Calculated properties

Compound & Symmetry & System & Method & Result \\
\hline
hexagonal Rh$_3$Ru$_3$CaP$_4$ & P$\bar{6}$m2 & (20$\bar{2}$1) surface & RPBE & ΔE_N (RPBE) -0.25 eV \\
orthorhombic NiNdC$_2$ & Amm2 & (111) surface & RPBE & ΔE_N (RPBE) -0.65 eV \\
tetragonal TiGdAs & I4/mmm & (001) surface & RPBE & ΔE_N (RPBE) 0.11 eV \\
TaFeP & Pnma & (210) surface & RPBE & ΔE_N (RPBE) -0.93 eV \\
orthorhombic Al$_2$AuCa & Cmcm & (010) surface & RPBE & ΔE_N (RPBE) -0.48 eV \\
ReB2-type tungsten diboride & - & (0001) surface & RPBE & ΔE_N (RPBE) -2.04 eV; ΔE_O (RPBE) -1.73 eV; nitrogen adsorption energy minus oxygen adsorption energy calculated with the RPBE functional -0.31 eV \\
orthorhombic IrNiTb$_2$ & Pmc2$_1$ & (011) surface & RPBE & ΔE_N (RPBE) -1.09 eV \\
hexagonal MoW$_2$C$_3$ & P$\bar{6}$2m & (11$\bar{2}$0) surface & RPBE & ΔE_N (RPBE) -0.77 eV \\